First-principles data

formula; space group; system; theory; a-axis lattice constant [Å]; cell length b [Å]; c-axis lattice parameter [Å]; ρ_calc [g cm⁻³]; mean distance to the closest neighbouring atom [Å]; shortest Si–X distance (X in the first shell) [Å]
W3GeSi5; Fmm2; under an applied pressure of 16 GPa; DFT-r2SCAN; 4.472; 13.41; 7.726; 10.96; 2.551; 2.535